Crystal & Symmetry & System & Method & Remark & Result \\
\hline
c-Si & - & nearest-neighbor O$_\text{i}$–Au$_\text{Si}$ pair, minimum-energy configuration at every charge state & DD-r2SCAN & - & charge-state +1 relaxation volume, Fermi level pinned to the valence band edge 13.3 Å^3; ΔV$_{rel}$ (q = +1, E$_{F}$ = E$_{C}$) 10.6 Å^3; lowest (most negative or least positive) strain derivative of the formation energy among defect orientations, (001) biaxial tension, charge state +1, Fermi level at the valence band maximum -184 meV/%; maximum dE_f/dε over defect orientations for biaxial tensile strain in the (001) plane, q = +1, E$_{F}$ at the VBM 55 meV/%; lowest slope of formation energy vs. tensile strain among defect orientations, uniaxial stress along [110], charge +1, Fermi level at the valence band maximum -151 meV/%; max. dE_f/dε over orientations (uniaxial stress ∥ [110], tensile ε > 0, q = +1, E$_{F}$ = E$_{VBM}$) 72 meV/% \\
wurtzite GaN & P6$_{3}$mc, no. 186 & nearest-neighbor Ga$_\text{i}$–Ca$_\text{Ga}$ pair, minimum-energy configuration at every charge state & r2SCAN meta-GGA & not checked against measurements & charge-state +2 relaxation volume, Fermi level pinned to the valence band edge 21.9 Å^3; ΔV$_{rel}$ (q = +2, E$_{F}$ = E$_{C}$) 33.3 Å^3; linear strain dependence of the formation energy under in-plane biaxial tension on (001), defect charge +2, Fermi level pinned at the valence band edge -426 meV/%; lowest slope of formation energy vs. tensile strain among defect orientations, uniaxial stress along [100], charge +2, Fermi level at the valence band maximum -146 meV/%; max. dE_f/dε over orientations (uniaxial stress ∥ [100], tensile ε > 0, q = +2, E$_{F}$ = E$_{VBM}$) -140 meV/% \\